polar orthorhombic hafnium dioxide in Pca2_1, No. 29, (C(O)–V(O)) defect complex, charge -1, spin 1/2, on the O site with 3 Hf at a mean 2.10 Å and the O site with 4 Hf at a mean 2.18 Å, about C1 symmetry, nucleus: Hf with 6 O at 2.09 to 2.29 Å and 1 C at 2.13 Å, 6.33 Å from the atom with the most spin by DFT-HSE06 (remark: hardly checked against measurements for such a metal; this charge is never the stable one; the electron may be partly the host's own; the orbital term is left out, and may be large; the isotropic part lacks core polarization) => isotropic ¹⁷⁷Hf hyperfine coupling a 44.9 MHz, axial ¹⁷⁷Hf hyperfine coupling b (A∥ = a + 2b) 1.52 MHz